First-principles data

ScMgAlC2 in P3m1 was studied in r²SCAN, where its net magnetization equals 0.00 Bohr magnetons per atom.
Within r2SCAN+rVV10, (H3O)UO2(PO4) in Pc is found to have a net magnetization of 0.00 Bohr magnetons per atom.
TiIr2 in Pnma was studied in GGA-PBE, where its net magnetization equals 0.00 Bohr magnetons per atom.
Li4GdAs2 in R-3m was studied in r2SCAN+rVV10, where its net magnetization equals 1.10 Bohr magnetons per atom.